Relaxed structures from a DFT study of one HCl molecule in amorphous GeSe2

They can include metastable forms, forms that only their symmetry keeps from distorting, and reference structures, such as a clean host or a free molecule. Many lattices were held, and may come from another functional. Learned potentials proposed many of the starting structures, and made any amorphous part.

A cell of the film with one added HCl (1 Cl, 34 Ge, 1 H and 68 Se atoms), relaxed in r2SCAN+rVV10:
104
Lattice="14.85 -0.4396 0.6758 -0.4417 14.331 0.0771 0.707 0.0677 14.2996" pbc="T T T"
Se 12.507 0.208 0.699
Se 2.893 3.99 0.891
Se 13.392 6.023 0.854
Se 6.669 3.233 0.976
Se 0.23 9.772 0.963
Ge 4.409 2.104 1.415
Ge 12.954 8.279 1.434
Se 10.221 3.304 1.618
Se 8.517 9.634 2.11
Ge 12.227 4.46 2.266
Se 2.946 12.964 2.353
Se 14.189 3.181 2.601
Se 6.317 6.855 2.594
Ge 13.2 1.06 2.815
Ge 8.788 7.184 2.767
Ge 6.259 4.551 2.926
Se 3.127 8.491 2.948
Ge 5.194 11.915 2.922
Se 9.733 0.032 3.095
Ge 0.805 8.94 3.097
Se 11.725 8.742 3.401
Se 1.659 1.756 3.606
Se 14.937 -0.339 3.747
Se 6.214 -0.114 3.696
Se 4.033 4.184 3.77
Se 11.441 0.989 4.448
Se 7.879 3.653 4.408
Se 11.304 5.008 4.401
Se 14.775 6.417 4.508
Ge 12.511 6.987 4.773
Se 0.41 10.557 4.794
Ge 7.792 13.825 4.918
Cl 11.711 11.831 4.986
H 11.519 13.133 4.999
Se 3.274 7.9 5.217
Se 3.929 11.852 5.326
Se 8.28 7.523 5.486
Se 7.94 11.509 5.521
Ge 1.108 2.15 5.926
Ge 2.436 10.024 5.919
Ge 4.381 3.714 6.065
Ge 7.704 5.257 6.116
Se 8.985 0.833 6.676
Se 5.182 1.66 6.741
Ge 5.92 11.412 6.707
Se 1.755 0.023 6.797
Se 13.628 2.269 6.768
Se 2.132 4.085 6.841
Se 12.097 7.832 6.953
Se 5.607 5.449 7.194
Ge 9.849 7.215 7.3
Se 5.745 9.148 7.306
Se 9.471 4.892 7.66
Se 0.335 7.213 8.211
Se 2.102 10.703 8.154
Se 12.566 13.104 8.223
Se 5.49 13.111 8.273
Ge 7.911 0.015 8.642
Ge 13.192 1.047 8.764
Ge 5.081 2.686 9.035
Ge 1.533 0.366 9.111
Ge 0.317 9.43 9.137
Se 9.258 8.546 9.184
Se 3.906 7.085 9.55
Ge 5.724 8.636 9.639
Se 11.195 1.912 9.688
Se 12.905 9.824 9.749
Se 7.226 1.819 9.964
Se 3.741 0.467 10.069
Se 7.572 7.172 10.056
Se 0.579 5.936 10.166
Se 8.732 12.901 10.154
Ge 13.163 12.127 10.269
Se 14.86 1.624 10.38
Se 0.53 12.755 10.397
Se 5.784 10.743 10.629
Ge 10.678 0.054 11.126
Ge 2.216 7.389 11.151
Se 12.036 6.972 11.356
Se 1.01 9.391 11.399
Se 2.383 3.515 11.617
Se 9.135 4.223 11.889
Se 5.883 4.546 11.862
Se 11.919 12.978 12.096
Ge 3.224 1.41 12.246
Se 9.394 9.75 12.422
Ge 11.127 5.166 12.617
Se 12.897 3.549 12.791
Ge 3.874 4.782 13.009
Ge 5.467 10.639 12.988
Se 3.298 11.589 12.962
Ge 11.147 8.318 13.105
Se 9.845 0.848 13.229
Se 5.356 0.927 13.318
Se 2.854 6.919 13.351
Ge 7.594 5.365 13.484
Se 1.879 0.224 13.78
Se 6.013 8.59 14.055
Se 12.719 9.785 14.104
Se 7.067 12.04 14.076
Ge 11.748 1.985 14.165
Ge 8.061 9.84 14.41
Ge 3.495 13.447 14.39
Se 10.554 6.527 14.551

A cell of the film with one added HCl (1 Cl, 34 Ge, 1 H and 68 Se atoms), relaxed in r2SCAN+rVV10:
104
Lattice="14.85 -0.4396 0.6758 -0.4417 14.331 0.0771 0.707 0.0677 14.2996" pbc="T T T"
Se 12.497 0.24 0.654
Se 6.657 3.273 0.946
Se 2.873 3.969 0.868
Se 13.335 6.046 0.937
Se 0.18 9.755 1.055
Ge 4.417 2.111 1.398
Se 10.189 3.295 1.597
Ge 12.89 8.287 1.568
Se 8.527 9.644 2.142
Ge 12.195 4.42 2.293
Se 2.952 12.984 2.352
Se 14.181 3.174 2.556
Se 6.337 6.882 2.611
Ge 13.207 1.045 2.799
Ge 8.808 7.189 2.79
Ge 6.249 4.576 2.908
Ge 5.197 11.924 2.895
Se 3.109 8.48 2.977
Se 9.839 -0.081 3.086
Cl 12.103 11.944 3.07
H 10.949 12.595 3.06
Ge 0.783 8.884 3.165
Se 1.676 1.792 3.576
Se 11.73 8.671 3.606
Se 14.978 -0.325 3.711
Se 6.241 -0.108 3.672
Se 4.021 4.208 3.743
Se 7.851 3.645 4.388
Se 11.485 0.959 4.457
Se 11.295 4.886 4.453
Se 14.798 6.337 4.571
Ge 12.52 6.842 4.866
Se 0.4 10.496 4.869
Ge 7.809 13.81 4.896
Se 3.316 7.904 5.245
Se 3.943 11.845 5.321
Se 8.325 7.475 5.532
Se 7.941 11.502 5.506
Ge 1.109 2.165 5.887
Ge 2.462 10.02 5.949
Ge 4.362 3.726 6.038
Ge 7.678 5.221 6.123
Se 8.996 0.848 6.633
Se 5.176 1.674 6.71
Se 13.627 2.289 6.714
Ge 5.924 11.411 6.709
Se 1.754 0.036 6.759
Se 2.122 4.091 6.83
Se 12.133 7.587 7.086
Se 5.57 5.465 7.168
Se 5.809 9.15 7.328
Ge 9.847 7.098 7.372
Se 9.386 4.789 7.709
Se 0.394 7.247 8.212
Se 2.14 10.731 8.177
Se 12.558 13.114 8.17
Se 5.502 13.126 8.255
Ge 7.924 0.034 8.607
Ge 13.188 1.062 8.703
Ge 5.081 2.696 9.005
Ge 1.536 0.382 9.071
Ge 0.342 9.464 9.142
Se 9.281 8.455 9.245
Se 11.203 1.935 9.645
Se 3.896 7.138 9.575
Ge 5.731 8.662 9.666
Se 12.924 9.84 9.721
Se 7.236 1.84 9.924
Se 3.74 0.476 10.043
Se 7.534 7.148 10.098
Se 8.75 12.925 10.116
Se 0.587 5.963 10.167
Ge 13.16 12.146 10.224
Se 14.849 1.634 10.328
Se 0.523 12.781 10.364
Se 5.848 10.773 10.65
Ge 10.688 0.084 11.09
Ge 2.205 7.421 11.179
Se 12.083 7.023 11.421
Se 0.987 9.419 11.419
Se 2.368 3.516 11.593
Se 5.865 4.54 11.843
Se 9.135 4.268 11.857
Se 11.926 13.003 12.053
Ge 3.216 1.41 12.225
Se 9.409 9.768 12.449
Ge 11.122 5.202 12.615
Se 12.893 3.595 12.773
Ge 3.856 4.778 12.992
Ge 5.484 10.66 13.001
Se 3.303 11.578 12.979
Se 9.849 0.885 13.184
Ge 11.152 8.339 13.167
Se 5.349 0.93 13.303
Ge 7.574 5.398 13.449
Se 2.844 6.916 13.369
Se 1.87 0.219 13.755
Ge 11.751 2.018 14.133
Se 6.026 8.616 14.078
Se 7.08 12.063 14.103
Se 12.668 9.804 14.239
Ge 8.075 9.861 14.434
Ge 3.488 13.456 14.384
Se 10.513 6.526 14.562

A cell of the film with one added HCl (1 Cl, 34 Ge, 1 H and 68 Se atoms), relaxed in r2SCAN+rVV10:
104
Lattice="14.85 -0.4396 0.6758 -0.4417 14.331 0.0771 0.707 0.0677 14.2996" pbc="T T T"
Se 2.846 3.988 0.848
Se 6.678 3.299 0.937
Se 13.363 6.165 0.97
Se 0.17 9.858 1.009
Ge 4.421 2.147 1.338
Se 10.269 3.35 1.529
Ge 12.871 8.422 1.528
Se 8.46 9.697 2.178
Ge 12.188 4.576 2.316
Se 3.43 13.231 2.405
Ge 13.051 1.147 2.581
Se 6.216 6.868 2.632
Ge 8.682 7.233 2.816
Ge 5.505 11.783 2.768
Se 14.073 3.261 2.859
Ge 6.201 4.551 2.91
Se 3.05 8.477 2.947
Ge 0.76 9.029 3.138
Se 10.78 0.893 3.298
Se 1.454 1.571 3.504
Se 11.665 8.921 3.514
Se 14.577 -0.372 3.663
Se 3.967 4.091 3.696
Se 6.623 13.874 3.697
Se 10.541 12.938 4.119
Se 7.811 3.658 4.4
Se 11.15 5.152 4.388
Se 14.677 6.55 4.642
Ge 12.4 7.094 4.82
Se 0.499 10.743 4.759
Ge 8.4 13.229 5.111
Se 3.233 7.987 5.237
Se 4.192 11.817 5.267
Se 8.072 7.533 5.511
Ge 0.955 2.018 5.827
Ge 2.513 10.177 5.886
Ge 4.272 3.582 5.991
Se 8.154 11.07 6.04
Ge 7.529 5.246 6.106
Se 13.475 2.063 6.615
Se 9.255 0.604 6.681
Se 5.191 1.571 6.655
Se 2.006 3.958 6.704
Se 1.276 14.28 6.822
Ge 5.966 11.271 6.857
Se 11.905 7.85 7.024
Se 5.383 5.414 7.081
Ge 9.629 7.213 7.333
Se 5.461 9.06 7.481
Se 9.254 4.894 7.691
Se 0.548 7.371 8.149
Se 2.144 10.918 8.104
H 12.472 5.871 8.232
Se 12.509 13.031 8.227
Se 5.57 13.088 8.298
Ge 8.028 -0.045 8.606
Ge 13.126 0.992 8.699
Ge 5.12 2.608 8.945
Cl 12.426 4.794 8.978
Ge 1.515 0.359 9.056
Ge 0.443 9.565 9.104
Se 9.132 8.571 9.222
Se 11.162 1.823 9.726
Se 3.913 6.946 9.719
Se 12.993 9.816 9.725
Se 7.307 1.836 9.817
Ge 5.657 8.564 9.8
Se 3.714 0.432 10.057
Se 0.476 6.074 10.107
Se 7.54 7.162 10.212
Se 14.826 1.625 10.267
Ge 13.15 12.11 10.279
Se 8.675 12.849 10.266
Se 0.509 12.801 10.425
Se 5.627 10.719 10.699
Ge 10.681 -0.022 11.166
Ge 2.149 7.41 11.184
Se 11.968 7.172 11.381
Se 1.153 9.524 11.363
Se 2.358 3.513 11.555
Se 9.098 4.292 11.89
Se 5.852 4.552 11.867
Se 11.934 12.922 12.13
Ge 3.239 1.433 12.227
Se 9.352 9.849 12.476
Se 12.859 3.774 12.647
Ge 11.057 5.328 12.57
Ge 3.813 4.795 12.975
Ge 5.428 10.669 13.064
Se 9.911 0.898 13.241
Se 5.427 1.006 13.205
Ge 11.112 8.443 13.177
Se 3.279 11.63 13.168
Se 2.753 6.904 13.384
Ge 7.537 5.428 13.475
Se 2.013 0.296 13.911
Ge 11.843 2.116 13.994
Se 5.995 8.629 14.123
Se 7.055 12.091 14.13
Se 12.666 9.92 14.186
Ge 8.038 9.885 14.457
Ge 3.674 13.556 14.451
Se 13.65 0.672 14.556
Se 10.505 6.619 14.57

A cell of the film with one added HCl (1 Cl, 34 Ge, 1 H and 68 Se atoms), relaxed in r2SCAN+rVV10:
104
Lattice="14.85 -0.4396 0.6758 -0.4417 14.331 0.0771 0.707 0.0677 14.2996" pbc="T T T"
Se 12.513 0.169 0.643
Se 2.842 3.99 0.843
Se 6.635 3.308 0.916
Se 13.352 6.021 0.95
Se 0.238 9.703 1.073
Ge 4.394 2.137 1.365
Se 10.201 3.211 1.639
Ge 12.936 8.251 1.639
Se 8.502 9.671 2.192
Ge 12.195 4.388 2.285
Se 2.895 12.944 2.281
Se 14.164 3.122 2.583
Se 6.33 6.898 2.64
Ge 13.186 0.989 2.788
Ge 8.791 7.224 2.82
Ge 6.236 4.584 2.894
Ge 5.178 12.005 2.881
Se 9.806 -0.178 3.022
Se 3.155 8.502 3.066
Ge 0.818 8.86 3.201
Se 6.134 0.019 3.581
Se 1.679 1.723 3.552
Se 14.966 -0.379 3.685
Se 4 4.195 3.705
Se 11.81 8.706 3.687
Se -0.01 6.737 3.892
Se 11.494 0.717 4.442
Se 7.838 3.654 4.368
Se 11.281 4.91 4.413
Ge 7.716 13.948 4.784
Ge 12.566 6.812 4.914
Se 0.353 10.458 4.9
Se 3.345 7.964 5.346
Se 7.724 11.604 5.29
Se 3.863 11.901 5.321
Se 8.417 7.45 5.593
Ge 1.081 2.151 5.852
Ge 4.335 3.738 6.005
Ge 2.426 10.068 5.983
Ge 7.663 5.216 6.121
H 9.642 11.077 6.45
Se 8.973 0.87 6.581
Se 5.157 1.694 6.695
Se 13.599 2.269 6.668
Cl 10.746 10.434 6.736
Ge 5.836 11.471 6.698
Se 1.738 0.041 6.753
Se 2.084 4.095 6.767
Se 5.524 5.511 7.095
Se 12.242 7.224 7.223
Ge 9.898 6.977 7.446
Se 6.115 9.232 7.351
Se 9.311 4.687 7.732
Se 0.466 7.309 8.181
Se 2.127 10.814 8.198
Se 12.541 13.153 8.164
Se 5.467 13.161 8.276
Ge 7.896 0.075 8.565
Ge 13.187 1.094 8.695
Ge 5.062 2.728 8.981
Ge 1.512 0.407 9.062
Ge 0.352 9.507 9.152
Se 9.348 8.301 9.348
Se 3.883 7.268 9.503
Se 11.205 1.972 9.642
Ge 5.777 8.702 9.659
Se 12.934 9.843 9.682
Se 7.216 1.867 9.904
Se 3.721 0.507 10.018
Se 8.757 12.963 10.044
Se 0.631 5.989 10.116
Se 7.494 7.083 10.094
Ge 13.137 12.152 10.203
Se 14.847 1.68 10.312
Se 0.487 12.821 10.377
Se 6.059 10.775 10.695
Ge 10.681 0.103 11.061
Ge 2.219 7.459 11.156
Se 0.963 9.43 11.435
Se 2.362 3.55 11.567
Se 12.161 7.018 11.555
Se 5.86 4.533 11.83
Se 9.154 4.291 11.858
Se 11.871 12.972 12.029
Ge 3.207 1.442 12.195
Se 9.403 9.685 12.505
Ge 11.14 5.178 12.672
Se 12.895 3.55 12.825
Se 3.323 11.601 12.893
Ge 3.853 4.796 12.972
Ge 5.501 10.686 13.005
Se 9.831 0.87 13.167
Se 5.342 0.957 13.268
Se 2.869 6.946 13.338
Ge 11.158 8.303 13.284
Ge 7.568 5.432 13.423
Se 1.865 0.236 13.712
Se 5.992 8.654 14.132
Se 7.085 12.085 14.132
Ge 11.739 1.95 14.153
Ge 3.482 13.469 14.323
Se 12.667 9.784 14.35
Ge 8.058 9.871 14.48
Se 10.516 6.463 14.651

A cell of the film with one added HCl (1 Cl, 34 Ge, 1 H and 68 Se atoms), relaxed in r2SCAN+rVV10:
104
Lattice="14.85 -0.4396 0.6758 -0.4417 14.331 0.0771 0.707 0.0677 14.2996" pbc="T T T"
H 1.595 8.465 0.281
Ge 2.994 13.233 0.283
Se 2.872 4.266 0.862
Se 12.985 6.19 0.932
Se 6.593 3.14 0.97
Se 0.136 9.854 1.214
Ge 4.2 2.23 1.436
Se 10.195 3.359 1.615
Ge 12.826 8.41 1.709
Se 8.704 9.721 2.237
Ge 12.099 4.562 2.442
Se 6.378 6.838 2.545
Se 3.535 13.183 2.521
Ge 13.006 1.157 2.587
Ge 8.848 7.225 2.837
Ge 5.6 11.694 2.778
Se 14.027 3.274 2.888
Ge 6.301 4.535 2.894
Se 3.169 8.427 3.113
Se 10.732 0.837 3.26
Ge 0.85 8.928 3.288
Se 1.411 1.538 3.424
Se 14.498 -0.387 3.67
Se 4.042 4.171 3.66
Se 11.716 8.912 3.743
Se 6.679 13.802 3.705
Se 10.576 12.89 4.09
Se 7.82 3.643 4.49
Se 11.153 5.122 4.55
Se 14.712 6.413 4.594
Se 0.516 10.59 4.938
Ge 12.465 7.029 4.975
Ge 8.453 13.175 5.121
Se 4.249 11.763 5.295
Se 3.352 7.988 5.4
Se 8.045 7.55 5.497
Ge 0.927 2.029 5.738
Ge 4.271 3.556 5.947
Ge 2.584 10.17 6.044
Se 8.214 11.025 6.083
Ge 7.491 5.282 6.163
Se 13.466 2.196 6.544
Se 9.324 0.614 6.623
Se 5.134 1.506 6.566
Se 1.998 3.964 6.577
Se 1.195 14.275 6.742
Ge 6.009 11.234 6.86
Se 5.339 5.341 7.162
Se 11.962 7.724 7.173
Ge 9.633 7.3 7.327
Se 0.506 7.846 7.605
Se 5.432 9.088 7.677
Se 9.147 5.032 7.842
Se 2.102 11.147 8.165
Se 5.645 13.112 8.225
Se 12.405 13.149 8.16
Ge 8.072 0.021 8.542
Ge 13.118 1.107 8.615
Ge 5 2.502 8.893
Ge 1.502 0.356 8.983
Ge 0.349 9.762 9.026
Se 9.258 8.864 9.098
Se 0.814 6.185 9.232
Se 11.21 2.076 9.639
Se 7.253 1.886 9.713
Se 12.864 9.947 9.768
Se 3.717 0.223 9.953
Ge 5.861 8.976 9.986
Se 14.861 1.688 10.154
Ge 13.041 12.26 10.227
Se 8.784 13.036 10.254
Se 7.791 7.619 10.399
Se 0.409 12.844 10.383
Se 4.478 7.199 10.714
Ge 2.119 7.348 10.827
Se 5.975 11.147 10.83
Ge 10.709 0.259 11.121
Se 11.928 7.117 11.33
Se 0.978 9.353 11.276
Se 5.552 4.062 11.809
Se 8.91 4.312 11.769
Se 1.943 2.846 11.936
Se 11.991 13.246 12.081
Ge 3.132 0.878 12.246
Ge 10.825 5.373 12.549
Se 9.747 10.263 12.486
Se 1.598 5.906 12.591
Se 12.717 3.925 12.708
Ge 3.474 4.391 12.856
Ge 11.198 8.506 13.102
Se 9.881 1.043 13.224
Ge 5.772 10.719 13.152
Se 5.294 0.789 13.298
Ge 7.181 5.178 13.379
Se 3.514 11.265 13.443
Ge 11.805 2.207 14.041
Se 6.566 8.66 13.981
Se 1.495 13.994 13.989
Se 10.081 6.814 14.348
Se 12.778 9.86 14.261
Se 7.265 12.214 14.32
Cl 3.48 7.972 14.356
Se 13.647 0.783 14.547
Ge 8.426 10.068 14.455

A cell of the film with one added HCl (1 Cl, 34 Ge, 1 H and 68 Se atoms), relaxed in r2SCAN+rVV10:
104
Lattice="14.85 -0.4396 0.6758 -0.4417 14.331 0.0771 0.707 0.0677 14.2996" pbc="T T T"
Cl 2.481 7.608 0.36
H 1.51 8.513 0.392
Se 2.855 4.23 0.667
Se 6.564 3.252 0.858
Se 13.209 6.166 0.991
Ge 4.218 2.221 1.239
Se 0.137 9.955 1.249
Se 10.268 3.32 1.639
Ge 12.886 8.397 1.711
Se 8.74 9.691 2.318
Ge 12.183 4.541 2.428
Se 3.519 13.058 2.398
Ge 13.03 1.094 2.607
Se 6.309 6.887 2.614
Ge 5.638 11.653 2.734
Ge 6.207 4.563 2.831
Se 14.081 3.207 2.866
Ge 8.778 7.199 2.933
Se 3.155 8.433 3.225
Se 10.755 0.808 3.305
Ge 0.848 8.992 3.316
Se 1.452 1.449 3.424
Se 3.958 4.165 3.591
Se 11.725 8.864 3.724
Se 6.639 13.774 3.696
Se 14.085 13.872 3.747
Se 10.54 12.858 4.16
Se 7.774 3.659 4.38
Se 11.205 5.084 4.529
Se 14.751 6.454 4.626
Se 0.472 10.695 4.903
Ge 12.495 7.003 4.961
Ge 8.394 13.166 5.141
Se 4.156 11.744 5.34
Se 3.198 7.992 5.53
Se 8.041 7.527 5.601
Ge 0.921 1.981 5.718
Ge 4.23 3.551 5.877
Ge 7.482 5.222 6.124
Ge 2.466 10.191 6.092
Se 8.129 11.046 6.18
Se 5.097 1.505 6.513
Se 13.46 2.152 6.488
Se 1.963 3.937 6.55
Se 9.216 0.685 6.56
Se 1.169 14.231 6.746
Ge 5.907 11.272 6.928
Se 5.327 5.319 7.106
Se 11.958 7.715 7.154
Ge 9.66 7.145 7.378
Se 9.188 4.846 7.737
Se 5.299 9.137 7.788
Se 12.366 13.159 8.153
Se 1.967 10.984 8.26
Se 5.599 13.133 8.317
Ge 8.02 0.092 8.511
Se 2.309 7.089 8.46
Ge 13.107 1.119 8.585
Se 14.89 7.07 8.684
Ge 4.922 2.497 8.843
Ge 1.444 0.314 8.983
Se 9.262 8.543 9.25
Se 11.248 2.167 9.625
Se 7.178 1.932 9.703
Ge 14.958 9.23 9.705
Se 12.669 9.952 9.768
Se 3.667 0.182 9.922
Se 14.845 1.687 10.125
Ge 5.93 9.011 10.052
Se 8.87 13.153 10.15
Se 7.557 7.288 10.245
Ge 12.971 12.264 10.227
Se 0.327 12.821 10.4
Ge 2.285 7.649 10.782
Se 6.642 11.068 10.905
Ge 10.723 0.362 11.107
Se 0.674 9.291 11.302
Se 12.032 7.067 11.443
Se 5.573 4.382 11.575
Se 4.43 8.075 11.618
Se 8.98 4.317 11.742
Se 1.996 2.882 11.794
Se 11.882 13.208 12.083
Ge 3.146 0.914 12.191
Se 1.584 5.95 12.208
Se 9.649 10.007 12.52
Ge 10.908 5.304 12.591
Se 12.789 3.844 12.733
Ge 3.492 4.508 12.653
Ge 5.875 10.751 13.126
Se 3.609 11.334 13.121
Se 5.332 0.819 13.202
Se 9.887 1.076 13.228
Ge 11.219 8.4 13.218
Ge 7.237 5.33 13.256
Se 1.539 14.016 13.932
Ge 11.849 2.153 14.068
Se 6.43 8.735 14.225
Se 12.746 9.85 14.312
Se 7.331 12.215 14.41
Se 10.263 6.644 14.506
Ge 3.742 13.267 14.453
Se 13.646 0.676 14.576
Ge 8.412 10.006 14.563

A cell of the film (34 Ge and 68 Se atoms), relaxed in r2SCAN+rVV10:
102
Lattice="14.85 -0.4396 0.6758 -0.4417 14.331 0.0771 0.707 0.0677 14.2996" pbc="T T T"
Se 6.641 3.313 0.896
Se 2.813 3.824 0.888
Se 13.137 6.153 0.924
Se 0.235 9.736 1.04
Ge 4.449 2.032 1.339
Se 10.214 3.304 1.551
Ge 12.891 8.398 1.649
Se 8.648 9.718 2.301
Se 3.345 12.964 2.278
Ge 12.118 4.533 2.351
Ge 12.993 1.1 2.568
Se 6.301 6.905 2.631
Ge 5.534 11.688 2.68
Se 14.022 3.218 2.82
Ge 6.209 4.584 2.879
Ge 8.767 7.232 2.923
Se 3.136 8.493 3.016
Ge 0.815 8.904 3.17
Se 10.71 0.826 3.25
Se 1.425 1.495 3.419
Se 6.536 13.837 3.602
Se 3.983 4.146 3.676
Se 11.794 8.873 3.698
Se 14.059 13.912 3.746
Se 10.445 12.877 4.114
Se 7.775 3.696 4.429
Se 11.154 5.088 4.452
Se 14.76 6.367 4.552
Ge 12.506 6.96 4.9
Se 0.394 10.526 4.852
Ge 8.285 13.213 5.054
Se 3.308 7.973 5.295
Se 4.031 11.799 5.275
Se 8.09 7.554 5.597
Ge 0.95 2.044 5.724
Ge 4.271 3.636 5.97
Ge 2.445 10.116 5.986
Se 8.001 11.082 6.054
Ge 7.495 5.271 6.163
Se 9.098 0.699 6.512
Se 13.485 2.186 6.523
Se 5.124 1.591 6.623
Se 1.975 4.001 6.577
Se 1.239 14.307 6.744
Ge 5.797 11.307 6.836
Se 12.042 7.608 7.126
Se 5.361 5.408 7.19
Ge 9.731 7.158 7.35
Se 5.306 9.118 7.642
Se 9.226 4.867 7.735
Se 0.603 7.491 7.908
Se 12.467 13.143 8.109
Se 1.973 10.984 8.159
Se 5.529 13.103 8.319
Ge 7.981 0.036 8.487
Ge 13.137 1.101 8.591
Ge 5.028 2.603 8.924
Ge 1.486 0.368 8.981
Ge 0.279 9.561 9.085
Se 9.302 8.561 9.213
Se 11.251 2.098 9.607
Se 1.303 6 9.603
Se 12.832 9.879 9.682
Se 7.242 1.859 9.768
Ge 5.895 9.03 9.916
Se 3.686 0.374 9.982
Se 8.917 13.055 10.023
Se 7.545 7.324 10.145
Se 14.841 1.68 10.171
Ge 13.075 12.193 10.162
Se 0.431 12.814 10.341
Se 6.6 11.055 10.865
Ge 10.744 0.252 11.04
Ge 2.167 7.505 11.217
Se 12.027 7.119 11.443
Se 0.671 9.306 11.402
Se 4.453 8.009 11.474
Se 2.042 3.244 11.796
Se 9.009 4.337 11.785
Se 5.633 4.404 11.8
Se 11.919 13.099 12.009
Ge 3.128 1.208 12.192
Se 9.519 9.946 12.521
Ge 10.948 5.331 12.586
Se 12.805 3.841 12.689
Ge 3.626 4.581 12.981
Se 3.502 11.408 12.958
Se 9.895 1.004 13.142
Ge 5.749 10.732 13.053
Se 5.324 0.909 13.2
Ge 11.177 8.433 13.225
Ge 7.362 5.398 13.351
Se 2.233 6.497 13.352
Se 1.494 14.235 13.845
Ge 11.828 2.138 13.993
Se 6.258 8.727 14.208
Se 12.69 9.898 14.313
Ge 3.651 13.321 14.324
Se 7.21 12.189 14.351
Se 13.611 0.657 14.535
Se 10.295 6.645 14.52
Ge 8.276 9.975 14.562

A cell of the film with one added HCl (1 Cl, 34 Ge, 1 H and 68 Se atoms), relaxed in r2SCAN+rVV10:
104
Lattice="14.4029 -0.4137 -0.1666 -0.4284 14.7986 0.2895 -0.1702 0.2859 14.8278" pbc="T T T"
Se 12.731 0.106 -0.133
Ge 5.473 6.862 0.255
H 8.371 8.576 0.264
Se 8.874 5.442 0.445
Se 5.303 4.481 0.513
Se 9.096 12.691 0.84
Se 9.653 1.914 1.004
Se 0.683 12.675 0.968
Se 5.668 11.4 1.124
Cl 9.033 8.963 1.326
Ge 6.918 13.387 1.366
Se 12.654 5.086 1.495
Ge 3.387 8.186 1.981
Se 13.449 8.95 2.151
Se 5.667 7.749 2.47
Se 0.703 1.432 2.62
Se 1.843 6.512 2.622
Ge 5.062 4.324 2.883
Ge 12.475 6.936 2.964
Se 2.565 10.106 3.04
Se 11.637 -0.24 3.113
Se 7.437 -0.098 3.058
Ge 4.451 11.53 3.147
Se 4.56 1.987 3.205
Se 3.401 13.631 3.263
Se 7.163 4.733 3.923
Ge 3.277 5.467 4.147
Se 10.388 7.25 4.106
Ge 2.318 2.051 4.17
Ge 13.832 -0.138 4.31
Se -0.238 12.704 4.373
Se 13.809 6.448 4.889
Se 5.986 11.03 4.889
Ge 10.419 0.034 5.076
Ge 1.887 13.315 5.119
Ge 6.702 13.261 5.224
Se 9.359 2.215 5.277
Se 11.411 3.474 5.258
Ge 6.383 1.777 5.383
Se 1.874 4.039 5.362
Se 4.358 6.851 5.726
Ge 11.919 7.444 5.926
Se 2.298 0.59 6.027
Ge 6.13 5.237 6.021
Se 12.088 9.815 6.051
Se 8.879 12.844 6.051
Se 1.59 9.98 6.732
Se 5.298 14.434 6.719
Se 12.171 0.348 6.822
Se 2.813 11.965 6.881
Se 5.381 3.242 7.056
Se 7.921 6.364 7.1
Ge 11.771 4.147 7.537
Ge 13.903 10.184 7.564
Se 13.971 3.385 7.981
Se 11.505 6.468 8.036
Se 5.082 9.01 8.146
Se 1.661 6.781 8.2
Se -0.163 12.905 8.278
Se 10.484 11.469 8.707
Ge 12.072 13.172 8.656
Ge 10.806 0.986 8.791
Se 8.641 0.081 8.939
Ge 6.732 7.409 8.858
Se 6.685 11.493 9.041
Se 10.259 3.252 9.126
Ge 3.619 7.575 9.348
Se 13.321 9.138 9.614
Ge 8.65 12.615 9.769
Se 2.439 0.254 10.007
Se 5.237 5.939 9.981
Ge 0.562 7.87 10.03
Se 8.557 8.289 10.106
Se 12.369 -0.132 10.21
Se 2.48 4.057 10.232
Ge 0.132 4.357 10.404
Ge 7.325 10.164 10.929
Se 2.514 8.718 11.091
Se 13.713 5.924 11.196
Se 5.601 14.818 11.171
Ge 1.917 2.09 11.445
Se 14.099 2.284 11.885
Se 8.639 11.82 12.014
Ge 3.432 14.542 12.131
Se 9.565 0.49 12.35
Se 5.612 9.414 12.39
Se -0.367 13.536 12.363
Se 7.21 3.391 12.49
Ge 7.25 1.006 12.652
Se 11.02 4.302 12.915
Se 3.346 12.284 12.884
Se 3.19 1.454 13.344
Se 6.968 7.663 13.419
Se 11.429 7.989 13.413
Se 0.437 9.851 13.549
Ge 1.099 12.16 13.63
Ge 8.998 3.695 14.029
Ge 12.986 13.077 14.339
Se 3.283 8.243 14.443
Se 11.38 11.349 14.37
Ge 10.185 0.274 14.624
Ge 11.009 5.992 14.584
Se 6.14 0.655 14.707
Ge 12.81 9.483 14.665
